We ran AM05 on NiGe2 (Fm-3m) and found that its density of states within about 0.4 eV of the Fermi level is 0.380 states/eV per atom.
We ran r2SCAN on Sn₆Te₃SeS₄ (P1) and found that its density of states within about 0.4 eV of the Fermi level is 0.345 states/eV per atom.
We ran v2-sregTM on GaCu₃TiTa (Amm2) and found that its density of states within about 0.4 eV of the Fermi level is 0.922 states/eV per atom.
When SnGe₃S₄Se₂Te₂ (Cm) is calculated with rev-vdW-DF2, the density of states within about 0.4 eV of the Fermi level is 0.351 states/eV per atom.